Simulation summary

crystal & space group & system & theory & heat of solution of Cl on C's site [eV] & heat of solution of Cl on C's site at saturation [eV] & change of volume by one atom of Cl on C's site [Å³] \\
\hline
ZrNbC2 & R-3m & dilute Cl solute & r²SCAN & 0.70 & 3.07 & 11.7 \\
Hf$_4$NbC$_5$ & R-3m, rhombohedral & dilute Cl impurity & r²SCAN & 0.39 & 2.54 & 11.9 \\
211 MAX phase V$_2$AlC & - & dilute Cl impurity & GGA-PBEsol & 1.45 & 3.46 & 8.5 \\